Simulation summary

Task: estimate the PBE0-D3(BJ)//ωB97X-D3(BJ) result for the gas-phase dissociative ionization e⁻ + GeMe2F → GeMeF + CH3⁺ + 2 e⁻ (remark: not checked against measurements).
Answer: thermodynamic threshold (T = 0 K) 11.70 eV

Task: estimate the DFT-r2SCAN result for a Zn atom (bonded to 4 O; to 5 O without the defect; 2.59 Å from the defect) at an O vacancy (charge 0; the missing O was bonded to 2 In, 1 Ga and 1 Zn; nearest metals In at 1.4 Å, Ga at 1.6 Å, In at 2.5 Å, Zn at 2.6 Å and Ga at 3.7 Å) in amorphous In-Ga-Zn oxide (In:Ga:Zn = 1:3:2) (remark: not checked against measurements; a learned potential made the glass; with the core hole its sign may differ).
Answer: initial-state Zn 1s core-level shift (CLS) from the mean Zn binding energy in the defect-free film 0.18 eV and Zn 1s binding energy shift without final-state effects, relative to the same atom in the absence of the defect 0.21 eV

Q: What does DFT-HSE06 give for a near-interface Si vacancy in a pseudomorphic Si₀.₇₅Ge₀.₂₅/Si(001) heterostructure (4.8 Å into the Si from interface 1, at a site bonded to 4 Si) (remark: one site in one model)?
A: The net spin magnetic moment in charge state -2 is 0.00 μB and the closest Si–Si distance across the vacancy at charge -2 is 2.63 Å.

Q: What does rev-vdW-DF2 give for Mo(N(CH3)2)3 adsorbed on Si-terminated Mo5Si3(110) (remark: this method missed its lab check)?
A: The formation energy ΔEf with respect to solid molybdenum and gaseous CH₄, NH₃ and H₂ is 4.53 eV.

Q: What does r²SCAN + a Boltzmann size-effect model give for Zr2Si (I4/mcm) ((110) top surface, current in that plane and perpendicular to [001], single crystal with fully diffuse surfaces) (remark: not checked against measurements; its bulk resistivity comes from a calculation that missed its lab check)?
A: The electrical resistivity at T = 295 K for a square cross-section interconnect line with 5 nm width is 87.3 μΩ cm, the electrical resistivity at T = 295 K for a square cross-section interconnect line with 10 nm width is 59.4 μΩ cm and the electrical resistivity at T = 295 K for a square cross-section interconnect line with 20 nm width is 45.0 μΩ cm.

Task: estimate the r²SCAN-D4//PBE0-D3(BJ) result for the gas-phase reaction Ni(Me-amd)2 + H2O → Ni(OH)(Me-amd) + HMe-amd (Me-amd: N,N'-dimethylacetamidinato) (remark: not checked against measurements; the saddle lies below the separated products; the products need a change of spin; the barrier from the reactants' complex may be much higher).
Answer: one-step barrier height in enthalpy at 298 K with respect to the free reactants 24.9 kJ mol⁻¹

Task: estimate the RPBE on r²SCAN+rVV10 geometries result for single Mn atom on freestanding 1H-WSe₂ monolayer with two adjacent Se column vacancies (four Se atoms missing) (remark: the same calculation in r2SCAN+rVV10 missed its lab check).
Answer: binding energy at the most stable site, relative to the free atom (positive = bound) 2.35 eV, ETS − E_free atom for penetration through the sheet -1.23 eV, energy at the most stable site relative to an adatom on the pristine sheet -2.44 eV and energy change from an adatom on the pristine sheet to the transition state for crossing the sheet -1.32 eV

Q: What does r²SCAN + dilute-defect thermodynamics give for CuAl (#12) (0.2 at.% excess Cu, cell with β = 125°) (remark: this method missed its lab check on diffusion in compounds)?
A: The apparent activation energy for a-axis diffusion by the Al vacancy mechanism at 300 °C, vacancy formation plus migration is 1.76 eV, the apparent activation energy for a-axis diffusion by the Cu vacancy mechanism at 300 °C, vacancy formation plus migration is 2.09 eV, the apparent activation energy of a-axis diffusion by the Al interstitial mechanism at 300 °C, including defect formation and migration is 2.39 eV and the apparent activation energy of a-axis diffusion by the Cu interstitial mechanism at 300 °C, including defect formation and migration is 1.89 eV.

Task: estimate the CCSD(T)//PBE0-D3(BJ) result for the gas-phase reaction AlH2Br → AlH2 + Br (remark: not checked against measurements).
Answer: enthalpy change for the reaction at 298 K 432.3 kJ mol⁻¹

Q: What does r²SCAN ΔSCF on r²SCAN+rVV10 geometries give for a Si atom (in C3H9Si; bonded to 3 C, and to O of the surface) of reacted SiHMe3 (split into C3H9Si (on O) and H (on Mo)) on half-monolayer (2×1) phase of O in triply coordinated sites on Mo(110) (coverage 0.89 per nm²) (remark: its lab check passed, but had no case like this; other products may be lower)?
A: The Fermi-referenced Si 2p3/2 XPS binding energy calibrated to a single measured peak is 100.92 eV.

Task: estimate the harmonic transition-state theory on RPBE//rev-vdW-DF2 result for the reaction Sc(MeCp)3* → Sc(MeCp)2* + (MeCp)* on Al/Sc-terminated Al3Sc(111) (remark: only an estimate, as no saddle converged).
Answer: log10 k_fwd (s⁻¹) at 200 °C -1.2, log10 k_fwd (s⁻¹) at 300 °C 1.2, log10 k_fwd (s⁻¹) at 400 °C 2.9, log10 kb (s⁻¹ per site, unit coverages) at 300 °C 0.0 and reactive sticking coefficient at 300 °C (log10) -17.2

Task: estimate the rev-vdW-DF2 result for the reaction SiClI* → SiI* + Cl* on Si-terminated CoSi2(111) (remark: not checked against measurements).
Answer: reaction energy at infinite separation of the adsorbed species 0.01 eV